{"compound": "chalcopyrite ZnGeAs2", "method": "r²SCAN with HSE06 band edges", "p-type doping limit above the VBM [eV]": -0.39, "n-type Fermi-level limit below the conduction band edge [eV]": 0.03}